DFT results

## a shorted capacitor of wurtzite Al0.67Sc0.33N (0001) between Ti-ended TiN(111) electrodes, 8 cation planes thick, ordered alloy with zigzag chains of the rarer cation, rock-salt TiN strained to fit the film, abrupt single-domain model, with Al in place of all the outermost cations at its top interface, polarized away from the top interface, at the interface that the polarization points away from
r2SCAN+rVV10 results
remark: not checked against measurements; the electrode is strained by up to 5.6%
N(film)–Ti(electrode) contacts per unit interface area: 25.3 per nm²
d_min(N_film–Ti_electrode): 2.18 Å
average N(film)–Ti(electrode) bond length: 2.33 Å
Al(film)–Ti(electrode) contacts per unit interface area: 21.7 per nm²
d_min(Al_film–Ti_electrode): 2.59 Å
average Al(film)–Ti(electrode) bond length: 2.81 Å

## a shorted capacitor of wurtzite AlN (0001) between Ti-ended TiN(111) electrodes, 8 cation planes thick, rock-salt TiN strained to fit the film, abrupt single-domain model, with 1/3 N removed for each outermost cation at its top interface, polarized toward the top interface, at the interface that the polarization points away from
r2SCAN+rVV10 results
remark: not checked against measurements
N(film)–Ti(electrode) contacts per unit interface area: 12.0 per nm²
d_min(N_film–Ti_electrode): 2.04 Å
average N(film)–Ti(electrode) bond length: 2.04 Å
Al(film)–Ti(electrode) contacts per unit interface area: 36.0 per nm²
d_min(Al_film–Ti_electrode): 3.17 Å
average Al(film)–Ti(electrode) bond length: 3.17 Å